First-principles data

Crystal  Case  Method  Remark  Transition-state destabilisation relative to the clean surface, both energies referenced to the gas (positive = less stable) [eV]
SiH3N(CH3)2* → N(CH3)2* + SiH3* on Co/Si-terminated CoSi(100) with 13.7 Si/nm² preadsorbed  lateral cell area: 1.17 nm²  r²SCAN+rVV10//rev-vdW-DF2  the same calculation in rev-vdW-DF2 missed its lab check on clean surfaces' barriers; the slab's lower magnetic state isn't used; it binds differently on the clean surface  0.60
HCOOH(ads) → COOH(ads) + H(ads) on acetylacetonate-covered Ir(111) (1.9 ligands/nm²)  1.61 nm² cell, acac: acetylacetonate  RPBE//rev-vdW-DF2  the clean surface's cell may differ in width  0.15
CH3CH2OH(ads) → CH2CH2OH(ads) + H(ads) on Ru(0001) at a CH3 precoverage of 5.9 nm⁻²  lateral cell area: 1.02 nm²  rev-vdW-DF2  this method missed its lab check on clean surfaces' barriers; it binds differently on the clean surface  0.55
reaction Ru(tmm)(CO)3* → Ru(CH2C(CH)CH2)(CO)3* + H* on Al-terminated RuAl(100) precovered with 14.9 Al per nm²  1.61 nm² cell, tmm: trimethylenemethane  r²SCAN+rVV10//rev-vdW-DF2  the same calculation in rev-vdW-DF2 missed its lab check on clean surfaces' barriers; the surface itself rearranges; the layer is metastable; a lower path, on which other bonds change too, may exist; it binds differently on the clean surface  0.04
reaction Rh(C2H4)2(Cp)* → Rh(C2H4)2* + (Cp)* on Rh(111) precovered with 5.1 O per nm²  lateral cell area: 1.57 nm²  rev-vdW-DF2  this method missed its lab check on clean surfaces' barriers; the clean surface's value is doubtful; only an estimate, as no saddle converged  0.53
HCOOH* → CHOH* + O* step on Mo(110) with a PhCH3 precoverage of 1.1 nm⁻²  lateral cell area: 1.75 nm²  rev-vdW-DF2  this method missed its lab check on clean surfaces' barriers; the clean surface's cell may differ in width  0.11
elementary step Si3H8* → SiH3SiH2* + SiH3* on NiSi(111) (Ni/Si termination) precovered with 6.9 Cl per nm²  lateral cell area: 1.16 nm²  r²SCAN+rVV10//rev-vdW-DF2  the same calculation in rev-vdW-DF2 missed its lab check on clean surfaces' barriers; it binds differently on the clean surface  1.65
SiH3Cl* → SiH2Cl* + H* on I-precovered, Si-terminated tetragonal MoSi2(112) (5.6 I/nm²)  lateral cell area: 1.24 nm²  r²SCAN+rVV10//rev-vdW-DF2  the same calculation in rev-vdW-DF2 missed its lab check on clean surfaces' barriers; the surface itself rearranges; the layer rearranges into a higher form than its reference, and a lower one may exist; the search may have missed a lower arrangement of the layer; it binds differently on the clean surface  0.92
the reaction MoOCl4* → MoOCl3* + Cl* on Si-terminated Mo3Si(110) precovered with 14.8 H per nm²  1.35 nm² cell  rev-vdW-DF2  this method missed its lab check on clean surfaces' barriers; the saddle has no imaginary mode on a rigid slab; the layer rearranges into a higher form than its reference, and a lower one may exist  0.59
reaction SiH3N(CH3)2* → SiH2N(CH3)2* + H* on Si-terminated tetragonal WSi2(112) precovered with 4.0 N(CH3)2 per nm²  lateral cell area: 1.24 nm²  rev-vdW-DF2  this method missed its lab check on clean surfaces' barriers; it binds differently on the clean surface  1.89